Calculated properties

Task: estimate the ωB97M-V/SMD//B3LYP-D4 result for the aqueous cleavage of the Si-N bond of Si(OH)3-NHSiH3 (a cluster model of silicon nitride) by acid hydrolysis with H3O⁺ (3 further explicit waters, etchant at 1 mol/L, associative path) (remark: this method missed its lab check; ωB97M-V's Si-N barriers are far below those from measured etch rates).
Answer: Gibbs energy barrier at 25 °C (largest rise from the reactants or any minimum reached first) 42.5 kJ/mol, log10 of the Eyring rate per bond in s⁻¹ (25 °C, 1 mol/L of etchant) 5.3 and log10 of the second-order Eyring rate constant per bond in L mol⁻¹ s⁻¹ (25 °C, dilute limit) 5.3

Q: What does ωB97M-V/SMD//B3LYP-D4 give for aqueous Ga-O scission with F⁻ as the etching species (Ga(OH)F(H2O)-OGa(OH)2(H2O) cluster for Ga2O3) (pathway with the entering group first bound to the metal, at 1 M etchant with 3 more explicit waters) (remark: this method missed its lab check; the metal has fewer neighbors than in many solids, so may react far more easily than its film; the metal may hold too few waters; ωB97M-V's barriers on metals are below measured ones; forms with a further bridge, which can be much lower, were left out)?
A: The Gibbs energy barrier at 25 °C (largest rise from the reactants or any minimum reached first) is 27.1 kJ/mol and the log10 of the Eyring rate per bond in s⁻¹ (25 °C, 1 mol/L of etchant) is 8.0.

Task: estimate the DLPNO-CCSD(T)/CBS//B3LYP-D4 plus ωB97M-V/SMD solvation result for Si-O bond cleavage in Si(OH)3-OH by HF in aqueous solution (associative pathway, 3 additional explicit waters, etchant concentration 1 mol/L) (remark: this method missed its lab check).
Answer: Gibbs energy barrier at 25 °C (largest rise from the reactants or any minimum reached first) 72.3 kJ/mol and log10 of the Eyring rate per bond in s⁻¹ (25 °C, 1 mol/L of etchant) 0.1

Task: estimate the PBE0-D3(BJ)/SMD//B3LYP-D4 result for the aqueous oxidation of the Si-Si bond of SiH2(OH)-SiH2PH2 (a cluster model of phosphorus-doped silicon) by peracetic acid (microsolvated by 3 additional H2O, c(etchant) = 1 mol/L, oxidation in multiple steps) (remark: this method missed its lab check).
Answer: Gibbs energy barrier at 25 °C (largest rise from the reactants or any minimum reached first) 73.8 kJ/mol and log10 of the Eyring rate per bond in s⁻¹ (25 °C, 1 mol/L of etchant) -0.1

Q: What does r2SCAN-D4/SMD//B3LYP-D4 give for the aqueous cleavage of the Si-O bond of Si(NHSiH3)2(OH)-OSiH3 (a cluster model of silicon oxynitride) by HF with H3O⁺ (3 further explicit waters, etchant at 1 mol/L, its parts already together, associative path) (remark: this method missed its lab check)?
A: The Gibbs energy barrier at 25 °C (largest rise from the reactants or any minimum reached first) is 38.8 kJ/mol and the log10 of the Eyring rate per bond in s⁻¹ (25 °C, 1 mol/L of preassociated etchant) is 6.0.

Q: What does ωB97M-V/C-PCM//B3LYP-D4 give for aqueous-phase Si–N bond breaking by H2SO4 in silicon nitride modeled by the Si(NHSiH3)2(OH)-NHSiH3 cluster (3 more waters included explicitly, 1 mol dm⁻³ etchant with its components already associated, proceeds associatively) (remark: this method missed its lab check; ωB97M-V's Si-N barriers are far below those from measured etch rates)?
A: The Gibbs energy barrier at 25 °C (largest rise from the reactants or any minimum reached first) is 21.0 kJ/mol and the log10 of the Eyring rate per bond in s⁻¹ (25 °C, 1 mol/L of preassociated etchant) is 9.1.

Q: What does r2SCAN-D4/SMD//B3LYP-D4 give for the aqueous cleavage of the Si-C bond of Si(OH)2F-CH3 (a cluster model of a low-k organosilicate) by HF2⁻ (3 further explicit waters, etchant at 1 mol/L, an alternative to the lowest path found, associative path) (remark: this method missed its lab check)?
A: The Gibbs energy barrier at 25 °C (largest rise from the reactants or any minimum reached first) is 126.1 kJ/mol.

Q: What does LC-ωPBE-D3(BJ)/SMD//B3LYP-D4 give for NH3-induced Si–Si bond scission in the silicon model cluster Si(SiH3)(OH)2–SiH3 in the aqueous phase (with 3 extra explicit water molecules and 1 M etchant, via an associative route other than the lowest route identified) (remark: this method missed its lab check)?
A: The Gibbs energy barrier at 25 °C (largest rise from the reactants or any minimum reached first) is 107.9 kJ/mol.

Task: estimate the ωB97M-V/SMD//B3LYP-D4 result for the aqueous cleavage of the In-O bond of In(OH)2(H2O)-OZn(OH)(H2O)2 (a cluster model of an oxide of In, Ga, Zn or Sn, such as IGZO or ITO) by HF (pathway with the entering group first bound to the metal, at 1 M etchant with 3 more explicit waters) (remark: this method missed its lab check; the metal has fewer neighbors than in many solids, so may react far more easily than its film; the metal may hold too few waters; ωB97M-V's barriers on metals are below measured ones; forms with a further bridge, which can be much lower, were left out).
Answer: Gibbs energy barrier at 25 °C (largest rise from the reactants or any minimum reached first) 42.2 kJ/mol and log10 of the Eyring rate per bond in s⁻¹ (25 °C, 1 mol/L of etchant) 5.4

Q: What does PBE0-D3(BJ)/SMD//B3LYP-D4 give for the aqueous cleavage of the Si-N bond of SiH-NH at a corner of the cage Si4(NH)6, whose other corners bear H (a cluster model of silicon nitride) by water (+3 explicit H2O, pure H2O, direct, no adduct, not the lowest path found) (remark: this method missed its lab check; ωB97M-V's Si-N barriers are far below those from measured etch rates)?
A: The Gibbs energy barrier at 25 °C (largest rise from the reactants or any minimum reached first) is 71.4 kJ/mol.

Q: What does LC-ωPBE-D3(BJ)/SMD//B3LYP-D4 give for the aqueous cleavage of the Si-O bond of Si(OH)-O at a corner of the prism Si6O9, on the edge between its two triangles, whose other corners bear H (a cluster model of SiO2) by OH⁻ (3 further explicit waters, etchant at 1 mol/L, associative path) (remark: this method missed its lab check)?
A: The Gibbs energy barrier at 25 °C (largest rise from the reactants or any minimum reached first) is 69.2 kJ/mol and the log10 of the Eyring rate per bond in s⁻¹ (25 °C, 1 mol/L of etchant) is 0.7.

Q: What does PBE0-D3(BJ)/SMD//B3LYP-D4 give for the aqueous cleavage of the B-N bond of B(OH)2-NHSiH3 (a cluster model of SiBN) by acid hydrolysis with H3O⁺ (3 further explicit waters, etchant at 1 mol/L, associative path) (remark: this method missed its lab check)?
A: The Gibbs energy barrier at 25 °C (largest rise from the reactants or any minimum reached first) is 53.9 kJ/mol and the log10 of the Eyring rate per bond in s⁻¹ (25 °C, 1 mol/L of etchant) is 3.4.

Q: What does ωB97M-V/SMD//B3LYP-D4 give for the aqueous oxidation of the Si-Si bond of Si(OH)-Si under the dimer of a nine-atom cage cut from Si(100) and capped with H (a cluster model of silicon) by HO2⁻ (microsolvated by 3 additional H2O, c(etchant) = 1 mol/L, oxidation in multiple steps) (remark: this method missed its lab check)?
A: The Gibbs energy barrier at 25 °C (largest rise from the reactants or any minimum reached first) is 30.9 kJ/mol and the log10 of the Eyring rate per bond in s⁻¹ (25 °C, 1 mol/L of etchant) is 7.4.

Q: What does r2SCAN-D4/SMD//B3LYP-D4 give for H3PO4 attack on a GeH2(SiH3)-OH cluster representing SiGe with Ge–O bond rupture in aqueous medium (with 3 extra explicit water molecules and 1 M etchant, via an associative route other than the lowest route identified) (remark: this method missed its lab check; rough, as a constrained structure stands in for a saddle)?
A: The Gibbs energy barrier at 25 °C (largest rise from the reactants or any minimum reached first) is 53.5 kJ/mol.

Q: What does PBE0-D3(BJ)/SMD//B3LYP-D4 give for the aqueous cleavage of the Si-O bond of SiH(OH)2-OSiH3 (a cluster model of hydrogen silsesquioxane) by H3PO4 (3 further explicit waters, etchant at 1 mol/L, a second alternative to the lowest path found, associative path) (remark: this method missed its lab check)?
A: The Gibbs energy barrier at 25 °C (largest rise from the reactants or any minimum reached first) is 63.9 kJ/mol.

Task: estimate the r2SCAN-D4/SMD//B3LYP-D4 result for the aqueous oxidation of the Si-H bond of Si(OSiH3)3-H (a cluster model of silicon's native oxide) by peracetic acid with HF (extra explicit H2O: 3, etchant: 1 M and preassociated, oxidation: multistep) (remark: this method missed its lab check).
Answer: Gibbs energy barrier at 25 °C (largest rise from the reactants or any minimum reached first) 65.2 kJ/mol and log10 of the Eyring rate per bond in s⁻¹ (25 °C, 1 mol/L of preassociated etchant) 1.4

Task: estimate the PBE0-D3(BJ)/SMD//B3LYP-D4 result for the aqueous cleavage of the Si-O bond of Si(CH=CH2)(OH)2-OSiH3 (a cluster model of a low-k film or a silane's monolayer) by H3PO4 (associative pathway, 3 additional explicit waters, etchant concentration 1 mol/L) (remark: this method missed its lab check).
Answer: Gibbs energy barrier at 25 °C (largest rise from the reactants or any minimum reached first) 78.8 kJ/mol and log10 of the Eyring rate per bond in s⁻¹ (25 °C, 1 mol/L of etchant) -1.0

Task: estimate the PBE0-D3(BJ)/SMD//B3LYP-D4 result for the aqueous oxidation of the Si-As bond of SiH2(OH)-AsH2 (a cluster model of arsenic-doped silicon) by H2O2 (microsolvated by 3 additional H2O, c(etchant) = 1 mol/L, oxidation in multiple steps) (remark: this method missed its lab check).
Answer: Gibbs energy barrier at 25 °C (largest rise from the reactants or any minimum reached first) 84.1 kJ/mol and log10 of the Eyring rate per bond in s⁻¹ (25 °C, 1 mol/L of etchant) -1.9

Q: What does ωB97M-V/C-PCM//B3LYP-D4 give for the aqueous oxidation of the Si-H bond of SiH-H on an edge of a ten-atom cage cut from silicon and capped with H, as on a (100) face (a cluster model of silicon) by H2O2 (microsolvated by 3 additional H2O, c(etchant) = 1 mol/L, oxidation in multiple steps) (remark: this method missed its lab check)?
A: The Gibbs energy barrier at 25 °C (largest rise from the reactants or any minimum reached first) is 142.9 kJ/mol and the log10 of the Eyring rate per bond in s⁻¹ (25 °C, 1 mol/L of etchant) is -12.2.

Task: estimate the LC-ωPBE-D3(BJ)/SMD//B3LYP-D4 result for the aqueous cleavage of the Ge-Si bond of GeH-Si at a corner of a ten-atom cage cut from silicon and capped with H, as on a (111) face, with Si elsewhere (a cluster model of SiGe) by OH⁻ (explicit solvation by 3 extra waters, 1 molar etchant, direct channel, not via an adduct) (remark: this method missed its lab check; ωB97M-V's barriers for Ge and SiGe are far above those from measured etch rates).
Answer: Gibbs energy barrier at 25 °C (largest rise from the reactants or any minimum reached first) 146.9 kJ/mol and log10 of the Eyring rate per bond in s⁻¹ (25 °C, 1 mol/L of etchant) -12.9

Task: estimate the ωB97M-V/C-PCM//B3LYP-D4 result for Ge–Si oxidation by H2O2(aq) in SiGe modeled as the GeH3-SiH3 cluster (microsolvated by 3 additional waters, etchant at 1 mol L⁻¹, alternative to the lowest-energy path found, oxidation in a single step) (remark: this method missed its lab check; ωB97M-V's barriers for Ge and SiGe are far above those from measured etch rates).
Answer: Gibbs energy barrier at 25 °C (largest rise from the reactants or any minimum reached first) 145.8 kJ/mol

Q: What does DLPNO-CCSD(T)/CBS//B3LYP-D4 plus ωB97M-V/SMD solvation give for neutral Si–O bond hydrolysis in Si(OH)2F–OSiH3 (SiO2 cluster model) in water (model with 3 extra explicit waters, reacting associatively in pure water) (remark: this method missed its lab check)?
A: The Gibbs energy barrier at 25 °C (largest rise from the reactants or any minimum reached first) is 61.4 kJ/mol and the log10 of the Eyring rate per bond in s⁻¹ (25 °C, in pure water) is 2.0.

Q: What does r2SCAN-D4/SMD//B3LYP-D4 give for Ge-Si bond breaking by HF2⁻(aq) in SiGe modeled as a Ge(SiH3)(OH)2-SiH3 cluster (explicit solvation by 4 extra waters, 1 molar etchant, direct channel, not via an adduct) (remark: this method missed its lab check; ωB97M-V's barriers for Ge and SiGe are far above those from measured etch rates)?
A: The Gibbs energy barrier at 25 °C (largest rise from the reactants or any minimum reached first) is 126.1 kJ/mol and the log10 of the Eyring rate per bond in s⁻¹ (25 °C, 1 mol/L of etchant) is -9.3.

Q: What does ωB97M-V/C-PCM//B3LYP-D4 give for the aqueous cleavage of the Si-N bond of Si(CH3)(OH)2-NHSiH3 (a cluster model of SiCN) by OH⁻ (3 further explicit waters, etchant at 1 mol/L, associative path) (remark: this method missed its lab check; ωB97M-V's Si-N barriers are far below those from measured etch rates)?
A: The Gibbs energy barrier at 25 °C (largest rise from the reactants or any minimum reached first) is 67.7 kJ/mol and the log10 of the Eyring rate per bond in s⁻¹ (25 °C, 1 mol/L of etchant) is 0.9.

Q: What does ωB97M-V/C-PCM//B3LYP-D4 give for the aqueous cleavage of the Si-B bond of SiH2(OH)-BH3⁻ (a cluster model of boron-doped silicon) by HF (explicit solvation by 3 extra waters, 1 molar etchant, direct channel, not via an adduct) (remark: this method missed its lab check)?
A: The Gibbs energy barrier at 25 °C (largest rise from the reactants or any minimum reached first) is 77.2 kJ/mol and the log10 of the Eyring rate per bond in s⁻¹ (25 °C, 1 mol/L of etchant) is -0.7.

Task: estimate the r2SCAN-D4/SMD//B3LYP-D4 result for the aqueous cleavage of the Si-O bond of Si(OH)2-O in the ring Si(OH)2O(Si(OH)2O)3 (a cluster model of SiO2) by H3PO4 (associative pathway, 3 additional explicit waters, etchant concentration 1 mol/L) (remark: this method missed its lab check).
Answer: Gibbs energy barrier at 25 °C (largest rise from the reactants or any minimum reached first) 68.9 kJ/mol and log10 of the Eyring rate per bond in s⁻¹ (25 °C, 1 mol/L of etchant) 0.7

Q: What does DLPNO-CCSD(T)/CBS//B3LYP-D4 plus ωB97M-V/SMD solvation give for the aqueous cleavage of the Si-H bond of Si(SiH3)(PH2)(OH)-H (a cluster model of silicon with phosphorus) by OH⁻ (with 3 extra explicit water molecules and 1 M etchant, via an associative route other than the lowest route identified) (remark: this method missed its lab check)?
A: The Gibbs energy barrier at 25 °C (largest rise from the reactants or any minimum reached first) is 73.7 kJ/mol.

Task: estimate the DLPNO-CCSD(T)/CBS//B3LYP-D4 plus ωB97M-V/SMD solvation result for the aqueous cleavage of the Si-N bond of Si(NH2)2F-NHSiH3 (a cluster model of silicon nitride) by F⁻ (3 further explicit waters, etchant at 1 mol/L, associative path) (remark: this method missed its lab check; ωB97M-V's Si-N barriers are far below those from measured etch rates).
Answer: Gibbs energy barrier at 25 °C (largest rise from the reactants or any minimum reached first) 79.0 kJ/mol and log10 of the Eyring rate per bond in s⁻¹ (25 °C, 1 mol/L of etchant) -1.0

Q: What does ωB97M-V/C-PCM//B3LYP-D4 give for the aqueous wet-etch step in which water breaks the Si-F bond of the post-halogen-etch silicon model cluster Si(SiH3)3-F (model with 6 extra explicit waters, reacting associatively in pure water) (remark: this method missed its lab check)?
A: The Gibbs energy barrier at 25 °C (largest rise from the reactants or any minimum reached first) is 70.6 kJ/mol and the log10 of the Eyring rate per bond in s⁻¹ (25 °C, in pure water) is 0.4.

Task: estimate the PBE0-D3(BJ)/SMD//B3LYP-D4 result for the aqueous cleavage of the Si-O bond of SiF2-O in the ring SiF2O(SiH2O)4 (a cluster model of SiO2) by HF (3 further explicit waters, etchant at 1 mol/L, associative path) (remark: this method missed its lab check).
Answer: Gibbs energy barrier at 25 °C (largest rise from the reactants or any minimum reached first) 48.8 kJ/mol and log10 of the Eyring rate per bond in s⁻¹ (25 °C, 1 mol/L of etchant) 4.2

Q: What does PBE0-D3(BJ)/SMD//B3LYP-D4 give for the aqueous cleavage of the Ge-S bond of Ge(OH)3-SGeH3 (a cluster model of sulfur-passivated germanium) by HF (3 further explicit waters, etchant at 1 mol/L, associative path) (remark: this method missed its lab check; a lower path may exist)?
A: The Gibbs energy barrier at 25 °C (largest rise from the reactants or any minimum reached first) is 77.9 kJ/mol and the log10 of the Eyring rate per bond in s⁻¹ (25 °C, 1 mol/L of etchant) is -0.9.

Q: What does r2SCAN-D4/SMD//B3LYP-D4 give for the aqueous cleavage of the In-O bond of [In(OH)3-OSi(OH)3]⁻ (a cluster model of a silicate of In) by OH⁻ (3 further explicit waters, etchant at 1 mol/L, hydrolysis) (remark: this method missed its lab check; continuum solvation is poor at so high a charge; the metal has fewer neighbors than in many solids, so may react far more easily than its film; the metal may hold too few waters; ωB97M-V's barriers on metals are below measured ones; forms with a further bridge, which can be much lower, were left out)?
A: The Gibbs energy barrier at 25 °C (largest rise from the reactants or any minimum reached first) is 37.5 kJ/mol and the log10 of the Eyring rate per bond in s⁻¹ (25 °C, 1 mol/L of etchant) is 6.2.